a substitutional S on the site of a threefold N with three Ga neighbours, near the interface between HfO₂ and GaN(0001) (1.2 Å inside GaN from interface 2, HfO₂/GaN on the (0001̄) N face) was studied in HSE (remark: one site in one model; shallow levels aren't counted), where its stable charge across the gap of GaN equals 0.00 e.